Computed values

[r2SCAN] amorphous Ge0.6Ba0.4O1.6/4H-SiC heterojunction (remark: a learned potential made the glass): density ρ of the insulating film = 4.583 g/cm3, optical dielectric constant of the insulator = 2.927
[r2SCAN] amorphous Be0.6P0.4O1.6/SiGe3 heterojunction (remark: a learned potential made the glass; this method failed its lab check): density ρ of the insulating film = 2.199 g/cm3, optical dielectric constant of the insulator = 2.222
[r2SCAN] amorphous Hf0.7Y0.3O1.85/GaN heterojunction (remark: a learned potential made the glass): density ρ of the insulating film = 7.863 g/cm3, optical dielectric constant of the insulator = 4.006
[r2SCAN] amorphous HfSiO4/SiGe heterojunction (remark: a learned potential made the glass; this method failed its lab check): density ρ of the insulating film = 5.170 g/cm3, optical dielectric constant of the insulator = 2.932